Calculated properties

GaAl7N8 in Cmmm, Cd_Al (site 1 of 4), site fraction 1/14 by PET-OMat-S (machine-learned potential) => substitution energy E_sub 6.29 eV
Al2TeSe, As_Te (site 3 of 3) in a sheet, 11.1% As substitution by DFT (PBE) => total magnetic moment per cell 1 μ_B, maximum site-projected spin moment 0.213 μ_B
Cd3CoSe2S2 in Amm2 by PET-OMat-S (machine-learned potential) => ΔEf -0.44 eV/atom
L12 NbZn3 in Pm-3m, (111) surface, 9.1 Å film by r2SCAN meta-GGA (remark: doubtful: it includes the strain energy of another functional's geometry) => surface formation energy 2.01 J/m²